First-principles data

| Compound | Space group | Case | Method | Remark | Result |
|---|---|---|---|---|---|
| Mg3CdTe4 | P-43m | hafnium-on-cadmium substitution (Hf_Cd), chemically ordered alloy | DFT-HSE06 | - | highest stable charge state 2 e; q_min (lowest stable charge state) 0.00 e |
| ScAl7N8 | Cm | niobium-on-aluminum substitution (Nb_Al), ordered alloy, Wyckoff position 2a, coordinated by 4 N at an average distance of 1.91 Å | r2SCAN with HSE06 band edges | - | highest stable charge state 2 e |
| alpha-GeSe | Pnma | Pt on Ge's site | DD-RSH-CAM | a further charge may be stable | highest stable charge state 0.00 e; q_min (lowest stable charge state) -2 e |
| tetragonal perovskite lead titanium oxide | - | molybdenum-on-lead substitution (Mo_Pb) | DD-RSH-CAM | a further charge may be stable | highest stable charge state 4 e |
| ZrO2 | P42/nmc | Mg on Zr's site | DD-RSH-CAM | a further charge may be stable | highest stable charge state 0.00 e |
| Ge4Se3S | P-1 | Bi on Ge's site, an ordered alloy, on the 2i site with 1 S + 2 Se neighbours at a mean 2.53 Å | r2SCAN+rVV10 with HSE06 band edges | this method missed its lab check | highest stable charge state 1 e; q_min (lowest stable charge state) -1 e |
| luzonite-type Ga3AlAs4 | - | hafnium-on-gallium substitution (Hf_Ga), chemically ordered alloy | DD-RSH-CAM | this method missed its lab check | highest stable charge state 1 e; q_min (lowest stable charge state) 0.00 e |
| Ga7AlAs8 | F-43m | Be on Ga's site, an ordered alloy, on the 4a site with 4 As neighbours at a mean 2.46 Å | DFT-HSE06 | not checked against measurements | highest stable charge state 0.00 e; q_min (lowest stable charge state) -1 e |
| HZO | P-1 | arsenic-on-oxygen substitution (As_O), ordered alloy, Wyckoff position 2i with 1 Hf, 2 Zr and 1 O neighbors at an average distance of 2.20 Å | r2SCAN with HSE06 band edges | a further charge may be stable; this method missed its lab check | highest stable charge state 7 e |
| B-Nb2O5 | C2/c | interstitial Ni | r2SCAN with HSE06 band edges | a further charge may be stable; a lower state may be missing | highest stable charge state 4 e; q_min (lowest stable charge state) 0.00 e |
| magnesium aluminum oxide spinel | Fd-3m | gadolinium-on-aluminum substitution (Gd_Al) | r2SCAN with HSE06 band edges | - | highest stable charge state 1 e; q_min (lowest stable charge state) 0.00 e |
| Al2SbAs | P-4m2 | cadmium-on-aluminum substitution (Cd_Al), chemically ordered alloy | DD-RSH-CAM | a further charge may be stable; this method missed its lab check | highest stable charge state 0.00 e; q_min (lowest stable charge state) -1 e |